Calculated properties

Crystal  Case  Method  Remark  Closest F(ads)–Al(surf) contact [angstrom]  Longest Ti–F bond in the adsorbed species [angstrom]
adsorbed TiF4 on Al-terminated Al3Ti(110) carrying 17.1 pre-adsorbed H per nm²  in-plane cell area 1.4 nm²  rev-vdW-DF2  the search may have missed a lower arrangement of the layer  1.83  2.01